DFT results

* orthorhombic molybdenum diphosphide in Cmc2_1, No. 36: DFT-PBEsol mean linear thermal expansion coefficient at 300 K (full QHA, PBEsol) 5.4 ×10⁻⁶ K⁻¹, degree of compensation of positive thermal expansion by NTE modes at T = 300 K, calculated with PBEsol 0.0 %
* monoclinic LiSn in P2/m, No. 10: DFT-PBEsol mean linear thermal expansion coefficient at 300 K (full QHA, PBEsol) 27.8 ×10⁻⁶ K⁻¹, degree of compensation of positive thermal expansion by NTE modes at T = 300 K, calculated with PBEsol 0.0 %, B(0 K)·[αV(300 K)/3]² calculated with PBEsol 22.3 J/(m³ K²)
* hexagonal Zr3Ta2Ir3N in P6_3/mcm, No. 193: DFT-PBEsol mean linear thermal expansion coefficient at 300 K (full QHA, PBEsol) 7.1 ×10⁻⁶ K⁻¹, degree of compensation of positive thermal expansion by NTE modes at T = 300 K, calculated with PBEsol 0.0 %
* tetragonal ThCuPO in P4/nmm, No. 129: PBEsol, fully quasi-harmonic mean linear thermal expansion coefficient at 300 K (full QHA, PBEsol) 10.2 ×10⁻⁶ K⁻¹
* cubic CaPt4Ge12 in Im-3, No. 204: DFT-PBEsol mean linear thermal expansion coefficient at 300 K (full QHA, PBEsol) 9.8 ×10⁻⁶ K⁻¹, degree of compensation of positive thermal expansion by NTE modes at T = 300 K, calculated with PBEsol 11 %
* tetragonal GaAl4GeSb4 in I-4, No. 82: DFT-PBEsol mean linear thermal expansion coefficient at 300 K (full QHA, PBEsol) 4.2 ×10⁻⁶ K⁻¹, degree of compensation of positive thermal expansion by NTE modes at T = 300 K, calculated with PBEsol 47 %
* cubic ScZr in Fd-3m, No. 227: PBEsol, fully quasi-harmonic mean linear thermal expansion coefficient at 300 K (full QHA, PBEsol) 9.7 ×10⁻⁶ K⁻¹
* tetragonal palladium diphosphide in I-42d, No. 122: PBEsol, fully quasi-harmonic mean linear thermal expansion coefficient at 300 K (full QHA, PBEsol) 5.7 ×10⁻⁶ K⁻¹